Simulation summary

When glassy La0.39Si0.39Ta0.22O1.32N0.4 is calculated with DFT-HSE06 (remark: a learned potential made the glass), the theoretical bandgap energy with band tails included is 3.85 eV. When glassy La2O3-doped SiO2 (13.6 mol% La2O3) is calculated with DFT-r2SCAN (remark: a learned potential made the glass), the theoretical bandgap energy with band tails included is 4.76 eV. When glassy Si0.53Al0.28Y0.14Ti0.05O0.97N0.55 is calculated with DFT-HSE06 (remark: a learned potential made the glass), the theoretical bandgap energy with band tails included is 3.81 eV. When glassy SrO-doped SiO2 (15 mol% SrO) is calculated with DFT-HSE06 (remark: a learned potential made the glass), the theoretical bandgap energy with band tails included is 5.48 eV.